Formula & Case & Theory & Remark & Result \\
\hline
α-cristobalite SiO2(101) at a hydroxyl coverage of 4.9 nm⁻² (one OH per silanol Si) & reaction O-H* + O-AlMe(OiPr)* → (O)2Al(OiPr)* + CH4 (later ligand exchange; following O-H* + AlMe2(OiPr) → O-AlMe(OiPr)* + CH4; the grafted Al is bonded to one O and one OH of the surface), 1.63 nm² cell & transition-state theory on HSE06-D3(BJ)//r2SCAN+rVV10 & r2SCAN+rVV10 missed its lab check on barriers & base-10 logarithm of the rate constant in s⁻¹ for crossing the activation barrier at 100 °C 2.6; base-10 logarithm of the rate constant in s⁻¹ for crossing the activation barrier at 200 °C 4.7; base-10 logarithm of the rate constant in s⁻¹ for crossing the activation barrier at 300 °C 6.1; base-10 logarithm of the rate constant in s⁻¹ for crossing the activation barrier at 400 °C 7.1 \\
β-Si3N4(0001) with 6.0 NH2 and 6.0 NH per nm² & reaction N-H* + B(OiPr)3 → N-B(OiPr)2* + iPrOH (first ligand exchange), 1.50 nm² cell & transition-state theory on HSE06-D3(BJ)//r2SCAN+rVV10 & r2SCAN+rVV10 missed its lab check on barriers; a higher saddle may lie on the way & log_10 k(100 °C) for barrier crossing by the adsorbed reactant (k in s⁻¹) -5.6; log_10 k(200 °C) for barrier crossing by the adsorbed reactant (k in s⁻¹) -1.8; log_10 k(300 °C) for barrier crossing by the adsorbed reactant (k in s⁻¹) 0.7; log_10 k(400 °C) for barrier crossing by the adsorbed reactant (k in s⁻¹) 2.5 \\
otherwise bare Ge(001)-(2×1) & reaction SiHCl2* → SiCl2* + H* (decomposition of an adsorbed fragment; the group's H moves to a surface Ge atom that is bonded to its site, and its Si atom bonds to a surface Ge atom that is bonded to its site) at neighbouring atoms of two dimers in one row (Ge-SiHCl2 and Ge-H), 2.56 nm² cell & transition-state theory on r2SCAN+rVV10 & this method missed its lab check on barriers; the reference surface relaxed to a lower form & log₁₀ of the first-order rate constant for barrier crossing at 300 °C, in s⁻¹ 6.2; log₁₀ of the first-order rate constant for barrier crossing at 400 °C, in s⁻¹ 7.2; log₁₀ of the first-order rate constant for barrier crossing at 500 °C, in s⁻¹ 7.9 \\
bare α-Al2O3 surface with (0001) orientation & reaction SiCl3* → SiCl2* + Cl* (further dissociation; following Si2Cl6 → SiCl3* + SiCl3*; the grafted Si is bonded to one O of the surface; SiCl3 = trichlorosilyl), 1.37 nm² cell & transition-state theory on rev-vdW-DF2//r2SCAN+rVV10 & not checked against measurements & log10 of the rate constant in s⁻¹ from the start of the path at 100 °C 11.4; log10 of the rate constant in s⁻¹ from the start of the path at 200 °C 11.7; log10 of the rate constant in s⁻¹ from the start of the path at 300 °C 11.9; log10 of the rate constant in s⁻¹ from the start of the path at 400 °C 12.0 \\